Calculated properties

Formula  Case  Method  Remark  Segregation energy from the seventh atomic layer to the top atomic layer (negative if favourable) [eV]
InP (001) (clean, 2x4 mixed-dimer reconstruction)  neutral C atom on P's site, surface cell area 2.77 nm²  r2SCAN+rVV10  this method missed its lab check; a carrier lies partly on the slab's underside; includes a rearrangement of the surface  0.39
clean InP(001)-2×4 with mixed dimers  neutral N atom on P's site, 2.77 nm² cell  ωB97M-V//r2SCAN+rVV10  r2SCAN+rVV10 missed its lab check; includes a rearrangement of the surface  0.34